Calculated properties

Within r²SCAN, the (101̄0) face of GdZnIn (P6₃/mmc, no. 194) (ZnIn termination above 2 Gd) is found to have a work function Φ of 4.54 eV.
Within r²SCAN, the neutral Sr vacancy in perovskite SrIrO₃ (Pnma, no. 62) (Sr-rich) is found to have an E_form of 6.76 eV.